1. VSnS3Se (space group Ima2, #46): hybrid DFT (HSE06) mean density of states in a window of roughly ±0.4 eV centred on EF 0.183 states/eV per atom, spin polarization near EF 75.66 %, largest single-site spin moment (m_max) 1.204 Bohr magnetons